When bulk In (phase not stated) is measured, the band gap is 0 eV (a metal, no gap). We ran r²SCAN+D4 on the (001) surface of In [Im-3m] (9.3 Å film) and found that its calculated band-gap energy is 0.00 eV.